Calculated properties

A sheet of Hf3TiS4Se4 was studied in r2SCAN, where its electron affinity equals 5.46 eV.
a double perovskite Ca2FeOsO6(010) slab (space group P21/c, no. 14) (thickness t = 5.5 Å) was studied in r2SCAN (remark: doubtful: the run may have ended in a false, metastable or unconverged electronic or spin state), where its electron affinity equals 4.34 eV.
A 2D sheet of Sb2Se2S was studied in LDA (remark: doubtful), where its electron affinity equals 4.76 eV.
a monoclinic Ba2HgAsSb(100) slab (space group P21/m, no. 11) (thickness t = 15.3 Å) was studied in vdW-DF3-opt1, where its electron affinity equals 2.83 eV.
Within r2SCAN+D3(BJ), a monoclinic Cu2CdGeSSe3(010) slab (space group Cm, no. 8) (thickness t = 12.0 Å) is found to have an electron affinity of 4.53 eV.
Within rVV10, a 2D sheet of orthorhombic silicon monotelluride (SiTe) (space group Cmc21, no. 36) (3-layer stack) is found to have an electron affinity of 4.36 eV.
a tetragonal YAgSe2(100) slab (space group P-421m, no. 113) (thickness t = 16.6 Å) was studied in HSE06, where its electron affinity equals 4.29 eV.
an orthorhombic RbLiO(110) slab (space group Pnma, no. 62) (thickness t = 9.2 Å) was studied in EV93, where its electron affinity equals 1.36 eV.
Within HSE12s, a 2D sheet of monoclinic SnPt3S8 (space group P2/m, no. 10) (layer count 1) is found to have an electron affinity of 4.51 eV.
The (101) surface of RbCaCl3 (space group P4/mbm) (8.7 Å film) was studied in PBEsol, where its electron affinity equals 2.25 eV.
The (100) surface of Li2TlAsS4 (space group I-42m) (9.9 Å film) was studied in r2SCAN, where its electron affinity equals 4.18 eV.
The (10-10) surface of GaAl2N3 (space group P31m) (4.7 Å film) was studied in EV93, where its electron affinity equals 3.02 eV.
The (100) surface of Zn2Sn2GeO8 (space group C2/m) (15.6 Å film) was studied in AM05, where its electron affinity equals 5.29 eV.
Within LDA, a 2D sheet of orthorhombic scandium oxide bromide (ScOBr) (space group Pmmn, no. 59) (3-layer stack) is found to have an electron affinity of 4.32 eV.
Within HSE12, a monoclinic K2TiBr4I2(001) slab (space group C2/m, no. 12) (thickness t = 12.5 Å) is found to have an electron affinity of 4.09 eV.
The (100) surface of Rb2TiF5 (space group Immm) (10.0 Å film) was studied in r2SCAN, where its electron affinity equals 1.43 eV.